Task: estimate the DFT-r2SCAN result for MgVRh (space group P4/nmm).
Answer: unscreened Drude plasma energy 2.71 eV, minimum Drude plasma frequency over polarization directions 1.16 eV, energy of the lowest-lying plasmon 11.01 eV, negative of the ratio of the real to the imaginary part of the permittivity at 633 nm 0.23, absorptance averaged over the solar spectrum in the opaque limit 36 % and T_lum (film thickness 10 nm) 16 %

Q: What does DFT-r2SCAN give for SnRh₁₂Ti₃ (space group #123)?
A: The unscreened Drude plasma energy is 4.59 eV, the minimum Drude plasma frequency over polarization directions is 3.71 eV, the energy of the lowest-lying plasmon is 10.01 eV, the negative of the ratio of the real to the imaginary part of the permittivity at 633 nm is 0.14, the absorptance averaged over the solar spectrum in the opaque limit is 32 % and the T_lum (film thickness 10 nm) is 11 %.

Task: estimate the DFT-r2SCAN result for Ga₄MgLi (space group #187).
Answer: unscreened Drude plasma energy 5.32 eV, minimum Drude plasma frequency over polarization directions 5.25 eV, energy of the lowest-lying plasmon 13.76 eV, absorptance averaged over the solar spectrum in the opaque limit 42 %, T_lum (film thickness 10 nm) 9 % and width of the hyperbolic region 0.00 eV

Q: What does DFT-r2SCAN give for Ga₄YLi (space group #187)?
A: The unscreened Drude plasma energy is 1.80 eV, the minimum Drude plasma frequency over polarization directions is 1.66 eV, the energy of the lowest-lying plasmon is 14.04 eV, the absorptance averaged over the solar spectrum in the opaque limit is 42 %, the T_lum (film thickness 10 nm) is 14 % and the width of the hyperbolic region is 0.00 eV.